Computed values

Within PET-OMat-S (machine-learned potential), As1 Sc1 Se1 Zn1 in R3m, #160 is found to have a formation energy of -0.78 eV per atom.